Calculations on an F-decorated N dangling bond with two Si neighbours near the interface of Si₃N₄ on the polar surfaces of GaN (5.4 Å into amorphous Si₃N₄ from interface 1 (Ga face, (0001), of GaN)) with hybrid DFT (HSE06) (remark: one site in one model; the site was built around H, so may be tight; a lower structure may be missing; a nearby site is lower; a lower state of another sort isn't counted; not checked against measurements) yield an E_bind of F (isolated-atom reference, positive = stable against loss of the atom), same charge 0 with and without the atom of 1.82 eV and a fluorine binding energy referenced to the free atom (Fermi energy at the GaN valence-band maximum, positive if favourable) of 0.22 eV.